Task: estimate the PBEsol on HSE06 geometries result for the (C(O)–Ge(Al)) defect complex in alpha-aluminum oxide (R-3c) (charge +1, spin 1, about C1 symmetry, nucleus: Al with 5 O at 1.84 to 1.97 Å and 1 C at 1.98 Å, 1.98 Å from the atom with the most spin).
Answer: quadrupole coupling eQVzz/h of ²⁷Al -5.71 MHz and net spin on the atom (in its Voronoi cell) 0.045 electrons

Q: What does r²SCAN+rVV10 give for the etch step (*O)2SiF(OH) + HF(g) + HF(g) → (*O)2SiF2 + HF(g) + H2O(g) (HF replacing OH, with a second HF as the proton's relay) on α-quartz SiO2(0001) with a geminal silanol density of 9.7 nm⁻² (supercell cross-section 1.44 nm²)?
A: The length of the new Si-F bond in the product is 1.58 Å.

Q: What does RPBE//r²SCAN+rVV10 give for a neutral Al atom on C's site in diamond(001)-2×1, clean (periodic surface cell, 1.01 nm²) (remark: r2SCAN+rVV10 missed its lab check; a structure isn't fully relaxed; its electronic state is in doubt)?
A: The segregation energy from the ninth atomic layer to the fourth atomic layer (between the dimer rows) (negative if favourable) is -2.04 eV.

Task: estimate the optB88-vdW//rev-vdW-DF2 result for TiCpCl3 adsorbed on Al-terminated γ-TiAl(110) precovered with 7.3 CH3 per nm² (1.37 nm² cell) (remark: the same calculation in rev-vdW-DF2 missed its lab check on clean surfaces; the surface itself rearranges; the layer rearranges into a lower form than its reference).
Answer: adsorption energy (negative if bound) -1.16 eV and change in adsorption energy from the clean surface (positive if weaker) -0.08 eV

Q: What does RPBE//rev-vdW-DF2 give for AlH3(N(CH3)3) adsorbed on Al-terminated θ-CuAl2(001) precovered with 2.2 hfac per nm² (1.83 nm² cell, hfac: hexafluoroacetylacetonate) (remark: the same calculation in rev-vdW-DF2 missed its lab check on clean surfaces; the surface itself rearranges; the layer rearranges into a lower form than its reference; the layer has a lower arrangement that the search missed; the search may have missed a lower arrangement of the layer; the clean surface's cell may differ in width)?
A: The change in adsorption energy from the clean surface (positive if weaker) is 0.67 eV.

Task: estimate the PBEsol on r²SCAN geometries result for In on Ta's site in Ta4N5 (I4/m) (rich limits set by the pure elements or spontaneous vacancies, ignoring other compounds) (remark: not checked against measurements).
Answer: solution energy (Ta-rich, In from bulk In) 4.90 eV and solution energy (N-rich, In from bulk In) 2.06 eV

Q: What does harmonic transition-state theory on RPBE//rev-vdW-DF2 give for the elementary step NH2* → NH* + H* on the Si termination of tetragonal WSi2(112) at 7.2 nm⁻² N precoverage (cell cross-section 1.24 nm^2) (remark: the surface itself rearranges)?
A: The log10 of the forward rate constant in s⁻¹ (200 °C) is -5.5, the log10 of the forward rate constant in s⁻¹ (300 °C) is -2.4, the log10 of the forward rate constant in s⁻¹ (400 °C) is -0.2 and the log10 of the backward rate constant in s⁻¹ (300 °C, per site at unit coverages) is -0.5.

Q: What does DD-PBE0 on HSE06 geometries give for the (Al(Zr)–Cl(O)) defect complex in monoclinic zirconium dioxide (P21/c) (charge +1, spin 1/2, on the O site with 3 Zr at a mean 2.09 Å, about C1 symmetry, nucleus: O with 1 Al at 1.97 Å and 3 Zr at 2.18 to 2.60 Å, 2.65 Å from the atom with the most spin) (remark: this charge is never the stable one)?
A: The isotropic ¹⁷O hyperfine coupling a is -8.97 MHz, the axial ¹⁷O hyperfine coupling b (A∥ = a + 2b) is -8.90 MHz and the net spin on the atom (in its Voronoi cell) is 0.051 electrons.

Q: What does HSE06 on r²SCAN geometries give for an O atom (bonded to 5 Zn; 2.59 Å from the defect) at interstitial H (charge -1; as H on metal; nearest metals Zn at 1.6 Å, In at 1.8 Å, Zn at 2.4 Å, Zn at 2.9 Å and Zn at 3.1 Å) in amorphous In-Zn mixed oxide with a molar In-to-Zn ratio of 1:2 (remark: such values missed their lab check; a learned potential made the glass; usually not the lowest form at this charge)?
A: The quadrupole coupling C_Q of ¹⁷O is 3.27 MHz.

Task: estimate the r²SCAN with semicore states result for an O atom (bonded to 3 In at 2.05 to 2.15 Å) in amorphous In-Ga mixed oxide with a molar In-to-Ga ratio of 3:1 (quenched structure 7, no defects) (remark: such values missed their lab check; a learned potential made the glass).
Answer: quadrupole coupling C_Q of ¹⁷O 4.38 MHz

Q: What does rev-vdW-DF2 give for the TiSi(210) slab with one Br atom substituted at the Si site 3.4 Å below its Si/Ti-terminated surface (axes labelled so that b < c < a) (remark: this method missed its lab check on pure metals)?
A: The substitution energy (Br taken from gaseous HBr minus ½ H2, Si returned to solid Si) is 2.71 eV and the segregation energy (from the like site 5.0 Å deep, negative if this site is favored) is -0.16 eV.

Q: What does LAK on r²SCAN geometries give for heavily manganese-doped 3C-SiC (F-43m, doping concentration 1.5×10²¹ cm⁻³, 3.12% Si-site substitution) (periodic dopants in charge state q = 0, undoped lattice parameters from r2SCAN, w/o SOC) (remark: not checked against measurements)?
A: The shift of the valence band edge on doping (aligned at the host's cores) is -0.147 eV, the spectral weight kept by the valence band edge is 83 %, the share of the valence band edge on Mn is 3.1 % and the spin splitting of the valence band edge (minority minus majority) is 0.064 eV.

Task: estimate the DFT-r2SCAN result for an O atom (bonded to 1 In and 2 Ga; to 2 In and 2 Ga without the defect; 3.05 Å from the defect) at an O vacancy (charge 0; the missing O was bonded to 2 In and 2 Zn; nearest metals Zn at 1.8 Å, In at 1.9 Å, Zn at 2.1 Å, In at 2.4 Å and Ga at 3.4 Å) in non-crystalline In–Ga–Zn oxide with [In]:[Ga]:[Zn] = 4:2:3 (remark: such values missed their lab check; a learned potential made the glass; the sign means little, as η is near 1).
Answer: quadrupole coupling C_Q of ¹⁷O -2.84 MHz and field-gradient asymmetry η 0.98

Task: estimate the DFT-r2SCAN result for Nb at the fcc Rh Σ5 (210)[001] symmetric tilt GB (replacing the least crowded rhodium atom, one solute atom for every 0.81 nm²) (remark: this method missed its lab check).
Answer: segregation energy from a substitutional site in bulk Rh (negative if bound) 0.05 eV

Q: What does ωB97M-V/C-PCM//B3LYP-D4 give for Si–Si scission by aqueous NH4⁺/HF2⁻ in SiH(SiH3)(OH)-SiH3 (Si cluster model) (1 M pre-complexed etchant, +3 explicit H2O, associative route) (remark: this method missed its lab check)?
A: The Gibbs energy of the reactant complex relative to the separated reactants (25 °C) is 22.4 kJ/mol, the Gibbs energy of the first transition state relative to the separated reactants (Si-F forms and 2 H transfers, 25 °C) is 60.1 kJ/mol, the Gibbs energy of the intermediate relative to the separated reactants (adduct, 25 °C) is 37.8 kJ/mol, the Gibbs energy of the second transition state relative to the separated reactants (Si-Si breaks and 3 H transfers, 25 °C) is 77.7 kJ/mol and the Gibbs energy of the product complex relative to the separated reactants (25 °C) is -101.4 kJ/mol.

Task: estimate the r²SCAN ΔSCF on r²SCAN+rVV10 geometries result for an O atom (bonded to C; O-C 1.14 Å) of intact adsorbed Ni(CO)4 on clean NiSi(010) surface (indexed in Pnma with b as the shortest axis) (adsorbate coverage of 0.89 per nm²) (remark: its lab check passed, but had no case like this; the thin slab distorts; the surface is metastable, as it has a lower form; partly dissociated, with a bond stretched by over 18%; at best metastable, as a reacted form is lower; a charge-transfer final state, so the main line may lie higher).
Answer: core-level O 1s binding energy (from the Fermi level, calibrated to one measured line) 533.22 eV

Task: estimate the DD-RSH-CAM result for Pb(Zn) in zinc-blende ZnS.
Answer: zero phonon line (electron capture at charge +1) 2.39 eV, relaxation energy (electron capture at charge +1) 0.50 eV, mean phonon energy (electron capture at charge +1) 37 meV, lower bound on the Huang Rhys factor (electron capture at charge +1) 13.5, classical barrier to nonradiative capture (electron capture at charge +1) 1.79 eV and emission peak if radiative (electron capture at charge +1) 1.89 eV

Task: estimate the DFT-r2SCAN result for an O atom (bonded to 2 Ga and 1 Zn; 3.84 Å from the defect) at an O vacancy with one H 3.8 Å away (charge -1; as H on metal; the missing O was bonded to 3 Ga; the metals nearest to the vacant site are Ga at 1.4 Å, In at 2.1 Å, Zn at 2.4 Å, Ga at 3.3 Å and Ga at 3.4 Å) in non-crystalline In–Ga–Zn oxide with [In]:[Ga]:[Zn] = 1:3:2 (remark: such values missed their lab check; a learned potential made the glass; metals trap two of the electrons, and in HSE06 such forms are almost never as stable as charge +1).
Answer: quadrupole coupling C_Q of ¹⁷O 6.01 MHz and field-gradient asymmetry η 0.62

Task: estimate the r²SCAN with semicore states result for an O atom (bonded to 1 In and 2 Ga at 1.86 to 2.13 Å) in non-crystalline In–Ga–Zn oxide with [In]:[Ga]:[Zn] = 1:4:1 (quenched structure 8, no defects) (remark: such values missed their lab check; a learned potential made the glass).
Answer: quadrupole coupling C_Q of ¹⁷O 5.81 MHz

Q: What does DFT-r2SCAN give for Si:O (Fd-3m, [O] = 3.9×10²⁰ cm⁻³, 0.781% of Si sites) (periodic array of neutral dopants, at the undoped r2SCAN lattice, a competing form, site symmetry 3m) (remark: not checked against measurements)?
A: The energy relative to the preferred form with site symmetry mm2 is 0.45 eV, the mean nearest-neighbor distance of O is 2.215 Å, the shortest nearest-neighbor distance of O is 1.924 Å, the longest nearest-neighbor distance of O is 3.087 Å and the displacement of O from the lattice site is 0.73 Å.

Task: estimate the HISS result for a Se vacancy with added F near the interface of amorphous Al2O3 on monolayer WSe2 (interface 1, 1.6 Å deep in the monolayer WSe2) (remark: one site in one model; includes a wider rearrangement of the stack; not checked against measurements).
Answer: passivation reaction energy (negative if exothermic) exchanging atoms with F2 molecules (Fermi level at mid-gap of monolayer WSe2) -4.52 eV and passivation reaction energy (negative if exothermic) from HF, releasing 1/2 H2 (Fermi level at mid-gap of monolayer WSe2) -1.48 eV

Task: estimate the B2GP-PLYP-D3(BJ)//ωB97X-D3(BJ) result for the gas-phase dissociation YCl2(NMe2) → YCl2 + NMe2 (remark: not checked against measurements).
Answer: bond dissociation energy at 0 K 3.79 eV

Task: estimate the LAK on r²SCAN geometries result for an O atom (bonded to 2 Ga and 1 Zn; to 3 Ga and 1 Zn without the defect; 3.05 Å from the defect) at an O vacancy (charge 0; the missing O was bonded to 2 Ga and 1 Zn; nearest metals Ga at 1.2 Å, Ga at 1.7 Å, Zn at 2.7 Å, Ga at 3.1 Å and Zn at 3.3 Å) in amorphous Ga-Zn oxide (Ga:Zn = 1:1) (remark: such values missed their lab check; a learned potential made the glass).
Answer: quadrupole coupling C_Q of ¹⁷O 3.95 MHz

Task: estimate the RPBE result for Pt at the Σ13 (510) symmetric tilt grain boundary about [001] in bcc Mo (one solute per 0.76 nm² of boundary area) (remark: the same calculation in r2SCAN missed its lab check).
Answer: segregation energy from a substitutional site in bulk Mo (negative if bound) (most stable site) -1.00 eV

Q: What does DD-r²SCAN + one-dimensional multiphonon theory with HSE06 coupling give for the (Zn(Si)–Cr(i)) defect complex in silicon (total spin moment of 4 μB in the 0 charge state and 5 μB in the -1 charge state) (remark: from an extrapolated curve; depends on where the coupling is taken; such values missed their lab check badly, and real capture can be far faster)?
A: The direct multiphonon capture cross-section at 300 K (electron capture at charge 0) is 7.8e-17 cm².

Q: What does DFT (LDA) give for the orthorhombic antipolar polymorph of Hf0.5Zr0.5O2 with Pbca symmetry (in-plane cell vectors of the polar phase's (011) plane scaled by +3% biaxial strain, own orientation of lowest energy, one special quasi-random Hf16Zr16O64 cell) (remark: not checked against measurements)?
A: The calculated band gap is 3.84 eV.

Q: What does transition-state theory on r²SCAN+rVV10 give for one He atom in amorphous Si40O70 (SiOₓ, x = 1.75) (at one cell's bottleneck, in a ring of 7 Si and 6 O atoms, centred 2.45 Å from the nearest atom of the undisturbed glass, closest contact He to O 2.52 Å) (remark: not checked against measurements; the glass is a bond-switching model; uncertain by an order of magnitude or more; a real film may be far more permeable)?
A: The log10 of the permeability in mol/(m s Pa) (that cell's, dilute gas, 25 °C) is -14.2, the log10 of the permeability in mol/(m s Pa) (that cell's, dilute gas, 200 °C) is -13.7, the log10 of the permeability in mol/(m s Pa) (that cell's, dilute gas, 400 °C) is -13.5 and the log10 of the permeability in mol/(m s Pa) (that cell's, dilute gas, 900 °C) is -13.2.

Task: estimate the r²SCAN+rVV10 result for a Ge dangling bond (backed by two O and one Ge) near the interface of GeO2 on Ge(001) (model 2) (1.1 Å into the amorphous GeO2 from interface 1, total charge 0, reaction: Ge• + NH3 → Ge-NH2 + H) (remark: one path at one site in one model; the bonds that change differ from those named; the released atom ends up bonded, not free; a carrier stays in the bands, so the reacting atoms have another charge; not checked against measurements).
Answer: forward barrier 1.51 eV, reverse barrier 1.06 eV and reaction energy (final less initial state) 0.45 eV

Q: What does LC-ωPBE-D3(BJ)/SMD//B3LYP-D4 give for aqueous Mo-O scission with Cl⁻ as the etching species (MoO2(OH)-OMoO2OH cluster for MoO3) (alternative path (not the lowest found) with the incoming ligand adding to the metal first, 3 extra explicit waters, 1 M etchant) (remark: this method missed its lab check; the metal has fewer neighbors than in many solids, so may react far more easily than its film; the metal may hold too few waters; ωB97M-V's barriers on metals are below measured ones; forms with a further bridge, which can be much lower, were left out)?
A: The Gibbs energy barrier at 25 °C (largest rise from the reactants or any minimum reached first) is 47.9 kJ/mol.

Task: estimate the r²SCAN with semicore states result for a Ga atom (bonded to 5 O at 1.85 to 2.11 Å) in amorphous Ga-Zn mixed oxide with a molar Ga-to-Zn ratio of 2:1 (quenched structure 5, no defects) (remark: such values missed their lab check; a learned potential made the glass).
Answer: quadrupole coupling C_Q of ⁷¹Ga -22.8 MHz

Q: What does rev-vdW-DF2 give for an ordered monolayer of the amine C6H7N (R-NH2 → RNH2*, R = phenyl) on clean W(110) single-crystal surface (remark: this kind of calculation missed its lab check; at one density or more, a ring has leant over, and binds through its carbons)?
A: The packing density with the lowest energy per molecule (out of 3.54, 4.04 and 4.72) is 3.54 molecules/nm².

Task: estimate the r²SCAN+rVV10 on rescaled r²SCAN geometries result for I(i) in aluminum (Fm-3m) (lowest-energy site, kick-out configuration with I on the Al site, I coordinated by 13 Al, host Al displaced from lattice sites, I referenced to I2 gas) (remark: not checked against measurements; the small cell strains the interstitial, raising its energy).
Answer: solution energy (without zero-point energy) 6.32 eV and solution energy (with zero-point energy from r2SCAN) 6.34 eV